Calculated properties

A (001)-oriented film of YCoAl$_2$ (t ≈ 14 Å, outermost Al atoms replaced with Ga) was studied in LDA, where its work function equals 4.22 eV.
Within LDA, the (001) surface plane of TiNb$_5$Mo$_6$ (No. 71) (film thickness 20.3 Å) is found to have a work function of 4.39 eV.
Within PBEsol, the (0001) surface of NbNi3 (P63/mmc) (6.4 Å film) is found to have a work function of 4.92 eV.
The (100) surface plane of Rh$_2$InP (No. 59) (film thickness 7.1 Å) was studied in LDA, where its work function equals 4.72 eV.
Within PBEsol, the (110) surface plane of Co$_3$CuAl$_4$ (No. 10) (film thickness 4.6 Å) is found to have a work function of 4.59 eV.
The (110) surface of TiVMoCo (P4mm) (10.6 Å film) was studied in PBEsol, where its work function equals 4.46 eV.
The (100) surface plane of CaIrB (No. 12) (film thickness 7.0 Å) was studied in TASK, where its work function equals 3.36 eV.
The (100) surface of Sc5BiSe4 (Immm) (7.8 Å film) was studied in PBEsol, where its work function equals 3.53 eV.
A 2D sheet of niobium tetrafluoride (NbF$_4$) (No. 139) (2 layers thick) was studied in optPBE-vdW, where its work function equals 5.52 eV.
The (110) surface of Hf4FeGa (P4/mcc) (9.0 Å film) was studied in PBEsol, where its work function equals 3.30 eV.
Within PBEsol, the (100) surface plane of MgTaRh$_2$ (No. 139) (film thickness 8.4 Å) is found to have a work function of 4.45 eV.
Within PBEsol, a (010) film of VMo2 (about 11 Å thick ({110} on the underlying cubic axes)) is found to have a work function of 4.65 eV.
Within optPBE-vdW, a (001)-oriented film of Pd$_8$Al (t ≈ 8 Å, outermost Al atoms replaced with Ga) is found to have a work function of 5.23 eV.
Within r2SCAN, a (10$\bar{1}$0)-oriented film of Mo$_2$GaC (roughly 8 angstroms thick) is found to have a work function of 4.29 eV.
Within WC, the (100) surface plane of Co$_2$PtNi$_4$ (No. 44) (film thickness 5.1 Å) is found to have a work function of 4.44 eV.
Within r2SCAN, a (001)-oriented film of Cu$_2$Al (~8 Å slab cut parallel to {0001} of the hexagonal parent structure, with Ti occupying the outermost Al sites) is found to have a work function of 4.60 eV.
The (100) surface of W2Mo9 (C2/m) (9.6 Å film) was studied in PBEsol, where its work function equals 4.45 eV.
The (11$\bar{2}$0) surface plane of Sc$_4$GaGeC$_2$ (No. 187) (film thickness 8.2 Å) was studied in HSE06, where its work function equals 2.93 eV.
Within r2SCAN, the (110) surface of Ti2Al3 (P4/m) (13.3 Å film) is found to have a work function of 3.75 eV.
Within PBEsol, the (001) surface of PtCu2 (I41/amd) (16.7 Å film) is found to have a work function of 5.37 eV.
Experimentally, Sn (β, tetragonal, I41/amd) has a work function of 4.38 eV (photoelectric). Within PBEsol, the (101) surface plane of bct tin (No. 139) (film thickness 10.3 Å) is found to have a work function of 4.16 eV.
The (110) surface plane of ScPtNiSn (No. 216) (film thickness 9.0 Å) was studied in SOGGA, where its work function equals 3.83 eV.
The (11$\bar{2}$0) surface plane of ordered CrW$_{0.5}$Mo$_{0.5}$N$_2$ (No. 187) (film thickness 5.6 Å) was studied in r2SCAN (remark: doubtful: the cells may be in different spin or electronic states, so their differences needn't come from the stated change), where its work function equals 4.33 eV.
The (110) surface plane of B2 thorium monoantimonide (film thickness 16.2 Å) was studied in HSE06, where its work function equals 3.60 eV.
Within LDA+U, the (100) surface of BaMnPF (P4/nmm) (7.9 Å film) is found to have a work function of 3.05 eV.
Within HSEsol, the (001) surface plane of CuIn$_4$ (No. 125) (film thickness 5.8 Å) (remark: doubtful) is found to have a work function of 4.11 eV.
The (11$\bar{2}$0) surface plane of TaMoN (No. 160) (film thickness 4.4 Å) was studied in BEEF-vdW, where its work function equals 3.90 eV.
Within r2SCAN, the (010) surface plane of ordered MoSi$_{0.5}$Ge$_{1.5}$ (No. 8) (film thickness 6.5 Å) is found to have a work function of 4.66 eV.
The (100) surface plane of Sr$_2$Ag$_2$In (No. 127) (film thickness 8.1 Å) was studied in HISS, where its work function equals 2.52 eV.
A (001) film of LiYbO2 (about 7 Å thick, with Fe for the outermost Yb) was studied in rMS-RPBEl, where its work function equals 4.22 eV.
Within r2SCAN, the (11-20) surface of Fe3CoNi (R3m) (6.1 Å film) (remark: not the ground state) is found to have a work function of 4.05 eV.
Within HSE06, the (010) surface plane of Zr$_2$IrPtSi$_2$ (No. 31) (film thickness 13.1 Å) is found to have a work function of 4.95 eV.